DFT results

Compound	Symmetry	Case	Method	Remark	Result
delafossite PtCoO2	-	uniaxially strained by +3% along [0001]	DFT-r2SCAN	doubtful	density of states within about 0.2 eV of the Fermi level 0.188 states/eV per atom
tetragonal Al1 N2 Sc1	P4/mmm, No. 123	-	DFT-PBEsol	-	computed smallest direct gap 0.582 eV